{"formula": "Br4F2Rb2Te", "sg": "C2/m", "xc": "r²SCAN+rVV10", "mh* along b [mₑ]": 0.58, "hole mass 3° off the c-axis [mₑ]": 24}
{"formula": "F2H4N2Si", "sg": "C2/m", "xc": "r²SCAN+rVV10", "mh* along b [mₑ]": 0.44}
{"formula": "C15H14BrN2O3V", "sg": "Pc", "xc": "r²SCAN+rVV10", "hole mass mh at 14 degrees from [10−1] [mₑ]": 3.1, "mh* along b [mₑ]": 26, "hole effective mass mh* at 22° from the (001) normal [mₑ]": 35}
{"formula": "AsBa3O6", "sg": "Cmc21", "xc": "r2SCAN", "hole effective mass along c [mₑ]": 1.6}
{"formula": "C13H12N4O7", "sg": "P-1", "xc": "r²SCAN+rVV10", "hole band mass in a direction inclined at 10° to [100] [mₑ]": 15, "hole effective mass mh* at 22° from the b* axis [mₑ]": 33}
{"formula": "C20H18N8NiS4", "sg": "P-1", "xc": "r²SCAN+rVV10", "hole mass 8° off the c-axis [mₑ]": 3.8, "hole band mass in a direction inclined at 9° to [100] [mₑ]": 39}
{"formula": "BiCsO8S2", "sg": "R-3", "xc": "r2SCAN", "m* of holes parallel to the (001) plane [mₑ]": 9.7, "hole effective mass along c [mₑ]": 12}
{"formula": "P2Rb4S6", "sg": "P21/c", "xc": "r²SCAN+rVV10", "hole effective mass along c [mₑ]": 3.0, "mh* along b [mₑ]": 14}
{"formula": "BaCuS2SeY", "sg": "Cmcm", "xc": "r2SCAN", "hole mass along the a-axis [mₑ]": 0.48, "hole effective mass along c [mₑ]": 1.2, "mh* along b [mₑ]": 3.1}
{"formula": "AgHg2RhF8", "sg": "P2/m", "xc": "r²SCAN+rVV10", "mh* along b [mₑ]": 1.8, "hole mass 6° off the c-axis [mₑ]": 4.5, "valence-band hole effective mass at an angle of 6° to the reciprocal axis a* [mₑ]": 24}
{"formula": "H6Na2O6Zr", "sg": "P-3", "xc": "r²SCAN+rVV10", "m* of holes parallel to the (001) plane [mₑ]": 2.5, "hole effective mass along c [mₑ]": 11}
{"formula": "β-O4ReTl", "xc": "r2SCAN", "hole effective mass mh* at 30° from the (001) normal [mₑ]": 2.5, "hole mass mh at 12 degrees from [10−1] [mₑ]": 3.1, "mh* along b [mₑ]": 4.0}
{"formula": "SrFeRhO6 (strontium iron rhodium oxide)", "sg": "P312", "xc": "r²SCAN+U", "m* of holes parallel to the (001) plane [mₑ]": 9.6, "hole effective mass along c [mₑ]": 29}
{"formula": "LiOPuSe", "sg": "P4/nmm", "xc": "r2SCAN", "m* of holes parallel to the (001) plane [mₑ]": 9.1, "hole effective mass along c [mₑ]": 8.7}
{"formula": "Ba2ClH2IO2", "sg": "P3m1", "xc": "r2SCAN", "m* of holes parallel to the (001) plane [mₑ]": 1.4}
{"formula": "LiCu3Br4 (lithium copper bromide)", "sg": "I-42m", "xc": "r2SCAN", "m* of holes parallel to the (001) plane [mₑ]": 1.8, "hole effective mass along c [mₑ]": 1.9}
{"formula": "PmTb3S6", "sg": "P21/m", "xc": "r2SCAN", "hole mass mh at 2 degrees from [10−1] [mₑ]": 0.35, "mh* along b [mₑ]": 1.5, "hole mass mh at 4 degrees from [101] [mₑ]": 2.0}
{"formula": "AgCuTiS3 (silver copper titanium sulfide)", "sg": "P21/m", "xc": "r2SCAN", "mh* along b [mₑ]": 0.36, "hole band mass in a direction inclined at 14° to [100] [mₑ]": 1.7, "hole effective mass mh* at 14° from the (001) normal [mₑ]": 1.8}
{"formula": "monoclinic FOSc", "xc": "r2SCAN", "hole effective mass along c [mₑ]": 0.78, "mh* along b [mₑ]": 2.7}
{"formula": "Tl2Rh2NpS6 (thallium rhodium neptunium sulfide)", "sg": "C2/m", "xc": "r2SCAN", "mh* along b [mₑ]": 1.2, "hole mass mh at 22 degrees from [101] [mₑ]": 2.2, "hole mass mh at 8 degrees from [10−1] [mₑ]": 4.9}
{"formula": "PdC10N2H10Cl2", "sg": "P-1", "xc": "r²SCAN+rVV10", "hole mass mh at 12 degrees from [110] [mₑ]": 42}
{"formula": "BrLiO3", "sg": "P21", "xc": "r²SCAN+rVV10", "effective mass of holes in the [101] direction [mₑ]": 2.2, "mh* along b [mₑ]": 3.3, "effective mass of holes in the [10−1] direction [mₑ]": 7.2}
{"formula": "Na2TlYCl6 (sodium thallium yttrium chloride)", "sg": "R-3", "xc": "r²SCAN+rVV10", "m* of holes parallel to the (001) plane [mₑ]": 2.8, "hole effective mass along c [mₑ]": 8.4}
{"formula": "LaGdCu2O4 (lanthanum gadolinium copper oxide)", "sg": "P-3m1", "xc": "r2SCAN", "m* of holes parallel to the (001) plane [mₑ]": 8.3, "hole effective mass along c [mₑ]": 2.5}
{"formula": "BaNi4O8", "sg": "R-3m", "xc": "r²SCAN+U", "m* of holes parallel to the (001) plane [mₑ]": 2.8, "hole effective mass along c [mₑ]": 22}
{"formula": "Br2FKSn", "sg": "P21/m", "xc": "r²SCAN+rVV10", "mh* along b [mₑ]": 0.58, "hole mass mh at 8 degrees from [10−1] [mₑ]": 1.6, "hole mass mh at 2 degrees from [101] [mₑ]": 5.6}
{"formula": "C7H8BrNO2", "sg": "P21/c", "xc": "r²SCAN+rVV10", "mh* along b [mₑ]": 1.9, "mh* normal to the bc plane [mₑ]": 33}
{"formula": "HgSnCl4 (mercury tin chloride)", "sg": "C2/c", "xc": "r²SCAN+rVV10", "hole band mass in a direction inclined at 19° to [100] [mₑ]": 2.4, "mh* along b [mₑ]": 5.9, "hole effective mass mh* at 19° from the (001) normal [mₑ]": 7.3}
{"formula": "FrO6SbU", "sg": "Imma", "xc": "r2SCAN", "hole mass along the a-axis [mₑ]": 1.3, "mh* along b [mₑ]": 1.9, "hole effective mass along c [mₑ]": 2.1}
{"formula": "Ge3LaN5", "sg": "P212121", "xc": "r2SCAN", "mh* along b [mₑ]": 0.97, "hole mass along the a-axis [mₑ]": 2.7, "hole effective mass along c [mₑ]": 6.3}
{"formula": "Rb3YTa2O8", "sg": "P-3m1", "xc": "r2SCAN", "m* of holes parallel to the (001) plane [mₑ]": 4.7, "hole effective mass along c [mₑ]": 4.1}
{"formula": "Ac2HInS5", "sg": "Cmc21", "xc": "r2SCAN", "hole effective mass along c [mₑ]": 0.78, "mh* along b [mₑ]": 1.9, "hole mass along the a-axis [mₑ]": 2.0}